[PET-OMat-S (machine-learned potential)] Ir₂CoAl₂ in I4/mmm (remark: without LO-TO splitting): highest-frequency Γ mode without LO–TO splitting = 384 cm⁻¹
[TM] Cr4Zn2CAs in P-3m1: density of states within about 0.2 eV of the Fermi energy = 0.895 states/eV per atom, spin polarization around the Fermi energy = 7.65 %, maximum atom-resolved spin moment = 0.550 Bohr magnetons
[PET-MAD-S 1.6 (machine-learned potential)] CaYZn₂Ga₄ in Amm2: modulus of rigidity (Hill average) = 23.67 GPa, VRH-averaged elastic modulus E = 63.26 GPa, Poisson's ratio (Voigt–Reuss–Hill average) = 0.336, longitudinal sound speed in the polycrystalline material = 4.030 km s⁻¹, S-wave velocity of the polycrystalline material = 2.002 km s⁻¹, θD^el = 251.0 K
[PET-OMat-S (machine-learned potential)] PbZn₅S₄Se₂ in P3m1: E_form = -0.7 eV/atom
[HSE06+D3(BJ)] C₉H₈INO₂S in P1̄: lowest ω_opt(Γ) (< 0 if imaginary) = 35.35 cm⁻¹
[DFT-PBEsol] YAlGeO5 in Pbam: electron effective mass = 0.45 m_e
[PET-OMat-S (machine-learned potential)] CoNiPt₂ in Pmm2: K0 = 186 GPa
[DFT-r2SCAN] Sc₃IrZn₂ in I4/mmm, +2% biaxial strain in the (001) plane: cell parameter a = 4.741 Å, c-axis length = 19.35 Å, density = 6.994 g/cc, mean nearest-neighbour distance = 2.835 Å, shortest Ir nearest-neighbour distance = 2.817 Å, maximum distance from Ir to its first-shell neighbors = 2.878 Å
[BLYP] LaYO2Te in I4mm, -0.8% biaxial strain in the (001) plane: electron effective mass = 5.27 m_e
[N12-SX] Ca₂Ir₄ZnSi₃ in P4̄m2: computed energy band gap = 0.0 eV
[DFT-PBEsol] TiPtSi in P6₃mc: average volume per atom = 15 Å³ per atom
[DFT-r2SCAN] Y₅Ge₃ in P6₃/mcm: average volume per atom = 25 Å³ per atom